When SnPb3Se2Te2 in Fmm2 is calculated with r²SCAN, the energy of mixing from Pb2SeTe and Sn2SeTe in the Pmm2 structure is -0.782 meV/atom.
When SnPbSeTe in C2 is calculated with B3LYP, the energy of mixing from Pb2SeTe and Sn2SeTe in the Pmm2 structure is -1.314 meV/atom.